MgCdSeS [R3m], (11-20) surface, ending in MgCdSeS over MgCdSeS, from the bulk band edges
functional: r2SCAN+rVV10
electron affinity: 4.06 eV